{"compound": "D022 TaPt3", "space_group": "I4/mmm", "method": "r2SCAN meta-GGA", "crystal density [g/cc]": 20.41, "energy relative to the most stable decomposition products [meV atom⁻¹]": 12, "cohesive energy Ec [eV/atom]": 7.01, "density of states at the Fermi level [per eV per atom]": 0.35}
{"compound": "TlNbI3Br2Cl", "space_group": "Cc", "system": "(021) surface", "method": "r2SCAN+rVV10", "surface energy per unit area [J m-2]": 0.18}
{"compound": "tetragonal Ag2 As1 Cu1 S4", "space_group": "No. 121", "method": "HSE06 hybrid DFT", "magnetization M [μ_B/atom]": 0.00}
{"compound": "monoclinic O6 Sr1 W2", "space_group": "No. 12", "method": "r2SCAN+U", "remark": "the magnetic order is undecided", "magnetization M [μ_B/atom]": 0.22}
{"compound": "orthorhombic B2 O1 S2", "space_group": "No. 36", "method": "r2SCAN, from the elastic constants", "polycrystalline longitudinal sound velocity [km s⁻¹]": 8.20, "polycrystalline shear wave velocity vs [km s⁻¹]": 5.35, "Debye temperature θD calculated from elastic constants [K]": 738}
{"compound": "cubic H8 Li6 Rh1", "space_group": "No. 225", "method": "r2SCAN with the coupling to phonons", "electronic heat capacity coefficient γel (r2SCAN functional) [mJ/(mol K²)]": 4.13}
{"compound": "tetragonal ordered Na0.5Li2.5P", "space_group": "No. 123", "method": "r2SCAN+rVV10", "magnetization M [μ_B/atom]": 0.00}
{"compound": "tetragonal Ba1 Cu2 K1 Sb2", "space_group": "No. 99", "method": "r2SCAN+rVV10", "atomic volume [Å³ per atom]": 27.0}
{"compound": "monoclinic Hf1 O8 W2(100)", "space_group": "No. 15", "method": "r2SCAN meta-GGA", "ionisation energy [eV]": 9.31}
{"compound": "tetragonal Si6 Ta1 W2(107)", "space_group": "No. 139", "method": "r2SCAN meta-GGA", "surface energy per unit area [J m-2]": 2.36}
{"compound": "LiAgSe", "space_group": "R-3m", "method": "r2SCAN+D4", "shear modulus G [GPa]": 14, "elastic modulus [GPa]": 38}
{"compound": "tetragonal Ag1 Ga1 P4 Si2(102)", "space_group": "No. 121", "method": "r2SCAN+rVV10", "ionisation energy [eV]": 5.30}